{"compound": "BaCaBiBr (10-11)", "space_group": "R-3m, no. 166", "system": "4.5 Å film", "method": "r2SCAN+rVV10", "specific surface energy [J m⁻²]": 0.48}
{"compound": "Ba6Pt2Au", "space_group": "P-31m, no. 162", "system": "neutral Ba-site vacancy (V_{Ba}), 27-atom cell", "method": "GGA-PBEsol", "remark": "doubtful", "density of states N(E) averaged over approximately EF ± 0.4 eV [states/eV per atom]": 0.618}
{"compound": "TaVO5 (100)", "space_group": "P4/n, no. 85", "system": "6.8 Å film", "method": "MS1", "E_vac − E_CBM [eV]": 4.96}
{"compound": "Fe2Si", "space_group": "P-3m1", "system": "Ir substituting for Fe (next to 2 Fe and 6 Si), 1 in 24", "method": "GGA-PBEsol", "energy of substitution [eV]": 0.16}
{"compound": "Ti2AlC MAX phase", "method": "AM05", "density of states N(E) averaged over approximately EF ± 0.4 eV [states/eV per atom]": 0.401}
{"compound": "HgZn3S4", "space_group": "Pm", "system": "Se substituting for S (site 3 of 4), 1 in 16", "method": "HSE", "remark": "doubtful: it includes the strain energy of another functional's geometry", "energy of substitution [eV]": 0.09}
{"compound": "Pd5Al2 (001)", "space_group": "C2/c, no. 15", "system": "3.6 Å film", "method": "r2SCAN+SOC", "remark": "doubtful", "density of states N(E) averaged over approximately EF ± 0.2 eV [states/eV per atom]": 0.346}
{"compound": "PtNi3Cu2Al4 (11-20)", "space_group": "P3m1, no. 156", "system": "4.0 Å film", "method": "HSE", "electron work function [eV]": 4.58}
{"compound": "Mg2FeO4", "space_group": "I41/amd, no. 141", "system": "neutral N interstitial (N_{i}), 28-atom cell, from the pure elements", "method": "HSE", "remark": "doubtful: it includes the strain energy of another functional's geometry", "formation energy E_f [eV]": -1.40}
{"compound": "Nb2PtPd9", "space_group": "P4/mmm", "system": "In substituting for Pd (site 3 of 4), 1 in 18", "method": "MS0", "density of states N(E) averaged over approximately EF ± 0.4 eV [states/eV per atom]": 0.692}
{"compound": "Na6P2SbSe7", "space_group": "R3m", "system": "far pair", "method": "SOGGA11", "net spin magnetisation per cell [μ_B]": 0.000, "maximum local spin moment [μ_B]": 0.000}
{"compound": "TaWGe", "space_group": "P-62m, no. 189", "method": "PET-MAD-S 1.6 (machine-learned potential)", "minimum optical phonon frequency ω_min at the Γ point (imaginary modes negative) [cm^-1]": 67.87}
{"compound": "HfTiNbN3 (11-20)", "space_group": "P3m1, no. 156", "system": "4.6 Å film", "method": "r²SCAN", "average nearest-neighbour interatomic distance [angstrom]": 2.083, "distance between the top and bottom atomic planes of the slab [angstrom]": 3.174, "shortest interatomic distance [angstrom]": 2.006}
{"compound": "KZn2BO3Br2", "space_group": "R32, no. 155", "system": "neutral B-site vacancy (V_{B}), 36-atom cell", "method": "DD-r2SCANH", "calculated HOMO-LUMO energy gap ΔEHL [eV]": 2.697, "net spin magnetisation per cell [μ_B]": 3, "maximum local spin moment [μ_B]": 0.923}
{"compound": "Li2In2SiS6", "space_group": "Cc, no. 9", "method": "HSE", "calculated largest gap near EF [eV]": 3.297, "calculated HOMO-LUMO energy gap ΔEHL [eV]": 3.297, "measured": "band gap = 3.61 eV"}
{"compound": "MoAl4", "space_group": "I4/m", "system": "(100) surface, 9.8 Å film", "method": "HSE", "density of states N(E) averaged over approximately EF ± 0.2 eV [states/eV per atom]": 0.280}
{"compound": "AgCu4Zn5 (110)", "space_group": "P4/mmm, no. 123", "system": "6.0 Å film", "method": "GGA-PBEsol", "electron work function [eV]": 4.63}
{"compound": "Ba3Zn2P4 (010)", "space_group": "C2/m, no. 12", "system": "4.3 Å film", "method": "HSE", "calculated bandgap [eV]": 0.84}
{"compound": "Ta3Zr3GaBi2", "space_group": "P-62m, no. 189", "method": "MACE-MPA-0 (machine-learned potential)", "stiffness matrix element C44 [GPa]": 79.34, "highest phonon frequency at q = 0 for the cell used in the calculation [cm^-1]": 243.1, "polycrystalline Poisson's ratio ν (Hill average)": 0.311, "longitudinal wave speed cL in a polycrystal [km s⁻¹]": 3.936, "transverse sound velocity vt of the polycrystalline aggregate [km s⁻¹]": 2.063, "Debye temperature from elastic constants [K]": 249.9}
{"compound": "BaSn3", "space_group": "I4/mmm, no. 139", "method": "WC", "remark": "doubtful: it includes the strain energy of another functional's geometry", "formation energy from the elements [eV per atom]": -0.55, "measured": "BaSn3 (P63/mmc): formation enthalpy = -46.5 kcal/mol (298 K)"}
{"compound": "ordered Sn0.25Ge0.5Si0.25C", "space_group": "I-4, no. 82", "method": "LDA", "calculated bandgap [eV]": 1.59}
{"compound": "ordered CsSrP0.5As0.5", "space_group": "P4mm, no. 99", "system": "neutral Cs-site vacancy (V_{Cs}) (next to 1 P), 24-atom cell", "method": "r²SCAN", "largest displacement magnitude among host-lattice atoms [angstrom]": 0.353}
{"compound": "InSbTe2", "space_group": "R-3m", "system": "(10-10) surface, 5.1 Å film", "method": "WC", "electron work function [eV]": 4.22}
{"compound": "Ti3Ag3S8", "space_group": "R-3m, no. 166", "system": "substitutional Nb on the Ti site (Nb_{Ti}), 1 in 6", "method": "HSE", "density of states N(E) averaged over approximately EF ± 0.4 eV [states/eV per atom]": 0.186}
{"compound": "SnSi7GeC", "space_group": "Cm, no. 8", "method": "BLYP", "remark": "doubtful: it includes the strain energy of another functional's geometry", "formation energy from the elements [eV per atom]": 0.24}
{"compound": "ordered LiBa0.5Ca0.5P (11-20)", "space_group": "P-3m1, no. 164", "system": "4.4 Å film", "method": "LDA", "ionization energy [eV]": 2.79}
{"compound": "ZrTiSi4", "space_group": "Pmma", "system": "(100) surface, 5.4 Å film", "method": "HSE", "remark": "doubtful", "density of states N(E) averaged over approximately EF ± 0.2 eV [states/eV per atom]": 0.397}
{"compound": "Hf4AuS8", "space_group": "F-43m, no. 216", "method": "r²SCAN", "remark": "doubtful: it includes the strain energy of another functional's geometry", "formation energy from the elements [eV per atom]": -1.59}
{"compound": "Mg2Y3Sc", "space_group": "P4/mmm, no. 123", "method": "HLE17", "density of states N(E) averaged over approximately EF ± 0.2 eV [states/eV per atom]": 1.625}
{"compound": "Sc6InGa5", "space_group": "Immm, no. 71", "system": "neutral antisite Sc on the Ga sublattice (Sc_{Ga}) (site 1 of 3), 24-atom cell", "method": "HSE", "density of states N(E) averaged over approximately EF ± 0.4 eV [states/eV per atom]": 0.567}
{"compound": "SC16 gallium arsenide", "system": "bromine on the arsenic site, 1 in every 16 substituted", "method": "HSE", "remark": "doubtful: it includes the strain energy of another functional's geometry", "energy of substitution [eV]": 0.78}
{"compound": "Sc2Sb2SeS5", "space_group": "Pm", "method": "rVV10", "average volume per atom [Å³/atom]": 24.4}